Calculated properties

Ba2TiPbO6 (Fm-3m), N substituting for O, 1 in 18; LDA+U; total spin magnetic moment of the cell 1 μB; highest spin magnetic moment among all atomic sites 0.692 μB